With ωB97M-V//r²SCAN+rVV10, we obtain for tetrakis(ethylmethylamido)hafnium adsorbed on a full inhibitor layer of acetylacetone (enol) (bound by Hacac + OH* → C5H7O2* + H2O; 3.3 per nm²), less one molecule per cell, on amorphous HfO2 with 6.7×10¹⁴ OH/cm² (1.19 nm² supercell) (remark: not checked against measurements; crowded by its periodic images; one patch of a glass that a learned potential made) a molecular E_ads, negative for exothermic adsorption of -1.13 eV.

Calculations on H2O adsorbed on a full inhibitor layer of (dimethylamino)trimethylsilane (bound by SiMe3(NMe2) → SiC5H14N* + ½ H2; 1.9 per nm²) on clean Ru(0001) surface (1.57 nm² supercell) with rev-vdW-DF2//r²SCAN+rVV10 (remark: r2SCAN+rVV10 missed its lab check on layers' densities and losses) yield a molecular E_ads, negative for exothermic adsorption of -0.38 eV.

With r²SCAN+rVV10, we obtain for bis(diethylamino)silane adsorbed on a-Si3N4 with 4.3 NH2/nm² and 4.3 NH/nm² (2.33 nm² supercell) (remark: not checked against measurements; one patch of a glass that a learned potential made; the slab has a lower form) a molecular E_ads, negative for exothermic adsorption of -0.91 eV.

Calculations on bis(ethylcyclopentadienyl)ruthenium adsorbed on a full inhibitor layer of butylphosphonic acid (bound by BuPO3H2 + OH* → PC4H10O3* + H2O; 4.7 per nm²) on amorphous Ta2O5 with 4.7 OH per nm² (1.27 nm² cell) with rev-vdW-DF2//r²SCAN+rVV10 (remark: not checked against measurements; one patch of a glass that a learned potential made; the slab has a lower form) yield a molecular E_ads, negative for exothermic adsorption of -0.62 eV.

With optB88-vdW//r²SCAN+rVV10, we obtain for (cyclopentadienyl)tris(dimethylamido)hafnium adsorbed on a full inhibitor layer of 1,2,4-triazole (bound by triazole + OH* → C2H2N3* + H2O; 3.4 per nm²), less one molecule per cell, on amorphous SiO2 with 4.1×10¹⁴ OH/cm² (1.45 nm² supercell) (remark: not checked against measurements; one patch of a glass that a learned potential made; the slab has a lower form) a molecular E_ads, negative for exothermic adsorption of -1.18 eV.

Calculations on bis(cyclopentadienyl)ruthenium adsorbed on a full inhibitor layer of ethanol (bound by EtOH → C2H5O* + ½ H2; 4.7 per nm²) on clean Cu(111) surface (1.48 nm² supercell) with rev-vdW-DF2//r²SCAN+rVV10 (remark: not checked against measurements; the inhibitors move aside, over an unknown barrier) yield a molecular E_ads, negative for exothermic adsorption of -0.46 eV.

Calculations on MoCl5 adsorbed on a full inhibitor layer of 1,2,4-triazole (bound by triazole → C2H3N3*; 2.7 per nm²), less one molecule per cell, on clean W(110) surface (1.48 nm² supercell) with optB88-vdW//r²SCAN+rVV10 (remark: not checked against measurements) yield a molecular E_ads, negative for exothermic adsorption of -6.11 eV.

With ωB97M-V//r²SCAN+rVV10, we obtain for bis(cyclopentadienyl)dihydridomolybdenum adsorbed on a full inhibitor layer of acetic acid (bound by AcOH + OH* → C2H3O2* + H2O; 5.4 per nm²), less one molecule per cell, on amorphous Al2O3 with 7.2×10¹⁴ OH/cm² (1.11 nm² supercell) (remark: not checked against measurements; one patch of a glass that a learned potential made; the reference layer relaxed to a lower form; the slab has a lower form) a molecular E_ads, negative for exothermic adsorption of -0.93 eV.

Calculations on bis(tert-butylimido)bis(dimethylamido)molybdenum adsorbed on bare C54-TiSi2(001) (1.57 nm² cell) with r²SCAN+rVV10 (remark: not checked against measurements; includes a rearrangement of the surface; the adsorbed molecule has a nearly broken bond; the slab has a lower form) yield a molecular E_ads, negative for exothermic adsorption of -3.76 eV.

Calculations on bis(ethylbenzene)molybdenum adsorbed on a full inhibitor layer of acetic acid (bound by AcOH → C2H3O2* + ½ H2; 5.6 per nm²), less one molecule per cell, on clean (100)-oriented TiN surface (1.78 nm² supercell) with r²SCAN+rVV10 (remark: not checked against measurements) yield a molecular E_ads, negative for exothermic adsorption of -1.07 eV.

With optB88-vdW//r²SCAN+rVV10, we obtain for tricarbonyl(trimethylenemethane)ruthenium adsorbed on a full inhibitor layer of (dimethylamino)trimethylsilane (bound by SiMe3(NMe2) + H* → SiC3H9* + C2H7N; 2.5 per nm²), less one molecule per cell, on amorphous Si2N2O functionalized with NH2 at 1.7/nm², OH at 3.4/nm² and NH at 3.4/nm² (1.18 nm² supercell) (remark: not checked against measurements; one patch of a glass that a learned potential made; the slab has a lower form) a molecular E_ads, negative for exothermic adsorption of -0.79 eV.

Calculations on bis(ethylbenzene)molybdenum adsorbed on a full inhibitor layer of butylphosphonic acid (bound by BuPO3H2 → PC4H10O3* + ½ H2; 5.9 per nm²), less one molecule per cell, on clean Mo(110) surface (1.54 nm² supercell) with r²SCAN+rVV10 (remark: not checked against measurements; the reference layer relaxed to a lower form) yield a molecular E_ads, negative for exothermic adsorption of -0.56 eV.

Calculations on tetrakis(dimethylamido)hafnium adsorbed on amorphous TiO2 with 4.1×10¹⁴ OH/cm² (1.46 nm² supercell) with rev-vdW-DF2//r²SCAN+rVV10 (remark: not checked against measurements; one patch of a glass that a learned potential made) yield a molecular E_ads, negative for exothermic adsorption of -2.01 eV.

Calculations on tricarbonyl(trimethylenemethane)ruthenium adsorbed on a full inhibitor layer of acetylacetone (enol) (bound by Hacac + OH* → C5H7O2* + H2O; 3.0 per nm²) on hydroxylated monoclinic ZrO2(-111), with 4.5 bridging OH per nm² (1.33 nm² cell) with r²SCAN+rVV10 (remark: not checked against measurements) yield a molecular E_ads, negative for exothermic adsorption of -0.47 eV.

Calculations on H2 adsorbed on a full inhibitor layer of (dimethylamino)trimethylsilane (bound by SiMe3(NMe2) + H* → SiC3H9* + C2H7N; 2.7 per nm²) on amorphous MoO3 with 4.1 OH per nm² (a model of molybdenum's native oxide) (1.46 nm² cell) with optB88-vdW//r²SCAN+rVV10 (remark: r2SCAN+rVV10 missed its lab check on layers' densities and losses; one patch of a glass that a learned potential made) yield a molecular E_ads, negative for exothermic adsorption of -0.03 eV.

Calculations on aniline adsorbed on NH2/H-terminated Si(100)-(2×1) (one of each per dimer, all NH2 on the same side of the dimer row) (1.18 nm² supercell) with r²SCAN+rVV10 (remark: not checked against measurements) yield a molecular E_ads, negative for exothermic adsorption of -0.65 eV.